Calculated properties

With DFT-LDA, we obtain for a (110) slab of FeMnV2 (space group P4/mmm) (t_film = 4.0 Å) a net moment of 0.00 μB/atom.

Calculations on ZrBaGe2 (space group Pmn21) with DFT-LDA yield a density of states within about 0.2 eV of the Fermi level of 0.607 states/eV per atom.

With DFT-LDA, we obtain for a sheet of WSSe (space group R3m) (1 layer) (remark: doubtful) an ionization energy of 5.74 eV.

With DFT-LDA, we obtain for an atomically thin sheet of TiPbCl6 (space group R3) (number of layers: 1) (remark: doubtful) an ionization energy of 7.64 eV.

With r²SCAN, we obtain for the neutral P vacancy (next to 6 Hf and 3 Ru) in RuHfP (space group P31m) (supercell of 27 atoms) a density of states within about 0.4 eV of the Fermi level of 0.419 states/eV per atom.

Calculations on a (11-20) slab of GeSi5 (space group P3m1) (d_slab = 5.9 Å, hydrogen termination) with PW91 yield a computed smallest direct gap of 1.539 eV.

Calculations on Zn incorporated on the Si sublattice (next to 4 Si and 4 Zr) in zirconium disilicide (ZrSi2) (space group Cmcm) (1-in-20 doping, with +1.2% equibiaxial strain parallel to (001)) with GGA-PBE yield a substitution energy of 0.29 eV.

With GGA-PBE, we obtain for Mn2Cu4SiGeS8 (space group Pm) a volume of 19.0 Å³/atom.

Calculations on Al2PAs (space group P3m1) with DFT-LDA yield a lattice constant a of 3.910 Å, a lattice constant c of 6.428 Å, a density of 3.119 g/cm³, a mean distance to the nearest neighbour of 2.382 Å and a shortest distance between two atoms of 2.366 Å.

With GGA-PBE, we obtain for the (11-20) surface of GdAgS2 (space group R3m) (6.6 Å film) an electron affinity of 3.82 eV.

Calculations on an atomically thin sheet of Ge2SSe (space group Pmc21) (2-layer-thick film) with rev-vdW-DF2 (remark: doubtful) yield an electron affinity of 3.64 eV.

With GGA-PBE, we obtain for an atomically thin sheet of MoWO6 (space group Pm) (number of layers: 1) (remark: doubtful) an ionization energy of 8.15 eV.